beta-silicon nitride (space group P63/m), H–Al complex (H_i–Al_Si), charge 0, C1 symmetry, local vibrational mode: the 3rd highest of 5, a bend or wag of H across its bond to N by DFT-r2SCAN → share of the mode's kinetic energy (on the defect's H) 0.90, share of the mode's kinetic energy (on an N 1.06 Å from the defect's H) 0.04, angle of the motion from the c axis (for the defect's H) 86 degrees
4H-silicon carbide, O–Mg complex (O_i–Mg_Si), 4H polytype, charge 0, Cs symmetry, local vibrational mode: the only one, mainly a stretch of C-O by DFT-r2SCAN → share of the mode's kinetic energy (on a C 1.32 Å from the defect's O) 0.55, share of the mode's kinetic energy (on the defect's O) 0.43, angle of the motion from the c axis (for the defect's O) 33 degrees
diamond cubic silicon, N–N complex (N_i–N_i), charge 0, C2h symmetry, local vibrational mode: the 5th highest of 8, mostly of atoms other than the defect's N and N by DFT-r2SCAN → share of the mode's kinetic energy (on a Si 1.73 Å from the defect's N, the highest in share of 4 such) 0.39, share of the mode's kinetic energy (on a Si 1.73 Å from the defect's N, the 2nd highest in share of 4 such) 0.39, share of the mode's kinetic energy (on a Si 1.73 Å from the defect's N, the 3rd highest in share of 4 such) 0.04, share of the mode's kinetic energy (on a Si 1.73 Å from the defect's N, the 4th highest in share of 4 such) 0.04, share of the mode's kinetic energy (on one of the defect's two N) 0.03, share of the mode's kinetic energy (on the other of the defect's two N) 0.03
wurtzite gallium(III) nitride (space group P63mc), Li–Li complex (Li_i–Li_Ga), charge -1, Cs symmetry, local vibrational mode: the 4th highest of 9 found about its light atoms, in a phonon gap by DFT-r2SCAN (remark: further local modes may be missing) → share of the mode's kinetic energy (on an N 2.07 Å from the defect's Li) 0.26, share of the mode's kinetic energy (on an N 2.06 Å from the defect's Li) 0.24, share of the mode's kinetic energy (on the defect's Li with the longer distance to its nearest N) 0.24, share of the mode's kinetic energy (on the defect's Li with the shorter distance to its nearest N) 0.16, angle of the motion from the c axis (for the defect's Li with the longer distance to its nearest N) 90 degrees
monoclinic HfO2 (space group P21/c), Nb on Hf's site next to interstitial H, charge 0, C1 symmetry, local vibrational mode: the 2nd highest of 3 by DFT-r2SCAN → share of the mode's kinetic energy (on the defect's H) 0.95, share of the mode's kinetic energy (on an O 2.11 Å from the defect's H) 0.03